Calculated properties

## AgCu4 (space group I4/mmm), (110) surface, 5.6 Å film
GAM results
remark: doubtful
N(E) within ~0.2 eV of E<sub>F</sub>: 0.336 states/eV per atom

## MgY<sub>4</sub>Zn<sub>2</sub>Al (space group R-3m, #166), scandium at the yttrium position (14-fold site), 1 in 16
PBEsol results
N(E) within ~0.4 eV of E<sub>F</sub>: 0.863 states/eV per atom

## plumboselite (Pb<sub>3</sub>SeO<sub>5</sub>), 2D slab, 1 layer
rVV10 results
theoretical band gap: 2.88 eV

## HfAuIn (space group Cmcm), (001) surface, 6.8 Å film
rev-vdW-DF2 results
remark: doubtful: it includes the strain energy of another functional's geometry
specific surface energy: 1.43 J/m²

## FePd<sub>2</sub>Cu (space group I4/mmm, #139)
PBEsol results
C12: 139.5 GPa
C13: 171.4 GPa
C33: 239.7 GPa
C44: 113.3 GPa
largest local magnetic moment (spin contribution): 3.209 μ_B
ν<sub>H</sub>: 0.326

## FeCuSb<sub>2</sub>O<sub>6</sub> (space group R3, #146)
r2SCAN results
remark: doubtful: it includes the strain energy of another functional's geometry
heat of formation: -1.33 eV/atom

## (0 1 0) Sc<sub>2</sub>Te<sub>3</sub> surface (space group Immm, #71), 17.3 Å film
HISS results
valence band maximum below the vacuum level: 5.53 eV

## LuB<sub>2</sub>C<sub>2</sub> (space group P4/mbm, #127)
SCAN results
theoretical band gap: 0.00 eV
measured: LuB2C2 (phase not stated): band gap = 0 eV (a metal, no gap)